Calculated properties

Q: What does r2SCAN meta-GGA give for shear displacement of 1/2[1$\bar{1}$1] across the (110) slip plane in cubic CoAl in Pm$\bar{3}$m (under 3% compressive strain along the plane's normal, counting the work against that constant stress) (remark: not checked against measurements)?
A: The unstable stacking energy, atoms relaxed laterally as well as along the fault normal is 1757 mJ/m² and the u$_{max}$/u$_{slip}$ on the γ-line, relaxed both normal to the plane and sideways is 0.5.

Q: What does r2SCAN meta-GGA give for shear displacement of 1/2[1$\bar{1}$0] across the (111) slip plane in cubic GaAs in F$\bar{4}$3m (in the shuffle set, with 2×10²⁰ free holes per cm³) (remark: not checked against measurements)?
A: The unstable stacking energy, atoms relaxed laterally as well as along the fault normal is 1245 mJ/m² and the u$_{max}$/u$_{slip}$ on the γ-line, relaxed both normal to the plane and sideways is 0.5.

Q: What does r2SCAN meta-GGA give for slip by 1/2[1-10] on (111) in GaP in F-43m (in the shuffle set, under 3% compressive strain along the plane's normal, counting the work against that constant stress) (remark: not checked against measurements)?
A: The unstable stacking energy, atoms relaxed laterally as well as along the fault normal is 1442 mJ/m² and the u$_{max}$/u$_{slip}$ on the γ-line, relaxed both normal to the plane and sideways is 0.5.

Task: estimate the r2SCAN meta-GGA result for shear displacement of 1/2[1$\bar{1}$0] across the (111) slip plane in cubic GaSb in F$\bar{4}$3m (in the shuffle set, with 10×10²⁰ free electrons per cm³) (remark: not checked against measurements).
Answer: unstable stacking fault energy γ$_{usf}$ with relaxation only normal to the slip plane 774 mJ/m², position of the unstable stacking fault as a fraction of the slip vector (normal relaxation only) 0.5 and τ$_{max}$ (relaxed only along the normal) 5.70 GPa

Q: What does PBEsol on r2SCAN geometries give for shear displacement of 1/2[1$\bar{1}$1] across the (110) slip plane in cubic Ta in Im$\bar{3}$m (under 3% compressive strain along the plane's normal, counting the work against that constant stress) (remark: not checked against measurements)?
A: The unstable stacking fault energy γ$_{usf}$ with relaxation only normal to the slip plane is 890 mJ/m².

Task: estimate the r2SCAN meta-GGA result for shear displacement of 1/2[11$\bar{1}$] across the (112) slip plane in tetragonal TiAl$_{3}$ in I4/mmm (between atomic planes 2.29 Å apart) (remark: not checked against measurements).
Answer: unstable stacking fault energy γ$_{usf}$ with relaxation only normal to the slip plane 1594 mJ/m², position of the unstable stacking fault as a fraction of the slip vector (normal relaxation only) 0.67 and τ$_{max}$ (relaxed only along the normal) 15.80 GPa

Q: What does PBEsol on r2SCAN geometries give for slip by 1/6[11-2] on (111) in Pd in Fm-3m (beside an intrinsic fault, as in twinning) (remark: not checked against measurements)?
A: The γ$_{us}$ (normal relaxation only, referenced to perfect crystal) is 325 mJ/m² and the total fault energy after complete slip with respect to the perfect lattice (normal relaxation only) is 161 mJ/m².

Task: estimate the PBEsol on r2SCAN geometries result for slip on (011) with slip vector [100] in tetragonal WSi$_{2}$ in I4/mmm (between atomic planes 0.96 Å apart, under 3% compressive strain along the plane's normal, counting the work against that constant stress) (remark: not checked against measurements).
Answer: unstable stacking fault energy γ$_{usf}$ with relaxation only normal to the slip plane 2706 mJ/m²

Task: estimate the r2SCAN meta-GGA result for shear displacement of 1/2[1$\bar{1}$0] across the (111) slip plane in cubic BAs in F$\bar{4}$3m (in the shuffle set, under 2% compressive biaxial strain in the plane) (remark: not checked against measurements).
Answer: unstable stacking fault energy γ$_{usf}$ with relaxation only normal to the slip plane 3146 mJ/m², position of the unstable stacking fault as a fraction of the slip vector (normal relaxation only) 0.5 and τ$_{max}$ (relaxed only along the normal) 33.04 GPa

Q: What does LDA on r2SCAN geometries give for slip on (010) with slip vector [10$\bar{1}$] in orthorhombic HfSi$_{2}$ in Cmcm (between atomic planes 1.55 Å apart, axes c < a < b) (remark: not checked against measurements)?
A: The unstable stacking energy, atoms relaxed laterally as well as along the fault normal is 1536 mJ/m².

Q: What does HSE06 on r2SCAN geometries give for shear displacement of 1/6[11$\bar{2}$] across the (111) slip plane in cubic InSb in F$\bar{4}$3m (in the glide set) (remark: not checked against measurements; the cell has little or no gap)?
A: The unstable stacking fault energy γ$_{usf}$ with relaxation only normal to the slip plane is 929 mJ/m² and the GSFE at full slip (normal relaxation only) is 33.1 mJ/m².

Q: What does LDA on r2SCAN geometries give for shear displacement of 1/3[$\bar{1}$2$\bar{1}$0] across the (10$\bar{1}$0) slip plane in hexagonal GaN in P6$_{3}$mc (between atomic planes 1.84 Å apart, with 2×10²⁰ free electrons per cm³) (remark: not checked against measurements)?
A: The unstable stacking fault energy γ$_{usf}$ with relaxation only normal to the slip plane is 2484 mJ/m².